crystal & space group & case & method & principal component of A(¹⁴N) with the smallest absolute value [MHz] & ¹⁴N HFC principal value A$_{ii}$ (second largest in magnitude) [MHz] & ¹⁴N hyperfine A-tensor eigenvalue with the largest absolute value [MHz] & core-polarization contribution to the ¹⁴N isotropic hyperfine coupling constant [MHz] \\
\hline
wurtzite aluminium nitride & - & Ga substitutional on Al next to a Zn substitutional on Al, charge +1, spin 1, about Cs symmetry, nucleus: N with 3 Al at 1.87 to 1.91 Å and 1 Zn at 1.93 Å, 3.27 Å from the atom with the most spin, mean of 2 alike & hybrid DFT (HSE06) & -0.65 & -2.42 & 9.75 & -4.58 \\
wurtzite GaN & P63mc & Cd on Ga's site next to Cd on Ga's site, charge -1, spin 1/2, about Cs symmetry, nucleus: N with 3 Ga at 1.90 to 1.92 Å and 1 Cd at 2.17 Å, 3.32 Å from the atom with the most spin & hybrid DFT (HSE06) & 2.26 & 2.33 & 19.8 & -5.92 \\